Computed values

According to RPBE, H-segregated Cu(111)/W(110) coincidence interface (one solute atom per 1.11 nm², matched at 10:8 surface cells, rotated by 5.3°, W strained by -0.3% and -2.3%) (remark: not checked against measurements; an idealized interface, with no sites tried inside the W) has a segregation energy at the most stable site, relative to an interstitial site in bulk Cu (negative = favorable segregation) of -0.36 eV.
According to PBEsol, the N-doped Σ17(410)[001] symmetric tilt grain boundary in fcc Cu (one solute atom per 0.79 nm²) (remark: the same calculation in r2SCAN missed its lab check) has a segregation energy at the most stable site, relative to an interstitial site in bulk Cu (negative = favorable segregation) of -1.02 eV.